Task: estimate the PBEsol result for Hf2NS (space group P4/mmm).
Answer: density of states N(E) averaged over approximately EF ± 0.2 eV 0.513 states/eV per atom and Fermi-surface average of vF 8.109 10⁵ m/s

Task: estimate the PBE result for Sc3CdC (space group Pm-3m).
Answer: density of states N(E) averaged over approximately EF ± 0.2 eV 1.296 states/eV per atom, Hill shear modulus 47.85 GPa, VRH-averaged elastic modulus E 122.4 GPa, C11 133.2 GPa, C12 72.03 GPa and C44 64.58 GPa

Q: What does LDA give for RuNi3Si4 (space group Pm) (-0.5% biaxial strain in the (001) plane)?
A: The density of states N(E) averaged over approximately EF ± 0.2 eV is 0.228 states/eV per atom.

Q: What does LDA give for Ni (space group Im-3m)?
A: The density of states N(E) averaged over approximately EF ± 0.2 eV is 1.847 states/eV per atom, the Fermi-surface average of vF is 2.630 10⁵ m/s, the spin polarisation of the electronic states near the Fermi level is -36.62 % and the highest spin magnetic moment among all atomic sites is 0.389 μB.
Measurements on Ni (fcc, Fm-3m) find an ordered moment of 0.6 μB (for Ni, 0 K, neutron diffraction).

Task: estimate the PBE result for ordered Ta0.5Nb0.5C (space group P4/mmm) (remark: doubtful).
Answer: density of states N(E) averaged over approximately EF ± 0.2 eV 0.345 states/eV per atom

Task: estimate the PBEsol result for ZrTiGe2 (space group Pmmn) (at 9 GPa).
Answer: density of states N(E) averaged over approximately EF ± 0.2 eV 0.368 states/eV per atom

Task: estimate the PW91 result for Pd3AuSn2 (space group P-3m1) (-1% uniaxial strain along [1-100]).
Answer: density of states N(E) averaged over approximately EF ± 0.2 eV 0.320 states/eV per atom, E(ε) − E(0) 0.402 meV atom⁻¹ and applied uniaxial stress (σ > 0 for tension) -0.692 GPa

Task: estimate the PBE result for WMo2 (space group Fmmm) (-2% biaxial strain in the (100) plane).
Answer: density of states N(E) averaged over approximately EF ± 0.2 eV 0.552 states/eV per atom, Fermi-surface average of vF 7.634 10⁵ m/s, E(ε) − E(0) 22.30 meV atom⁻¹ and average in-plane stress (tensile positive) -11.14 GPa